Within r²SCAN+rVV10, a (0 1 0) slab of Ag1 Cd1 Ga1 Te3 [Cm] is found to have an ionisation energy of 5.33 eV.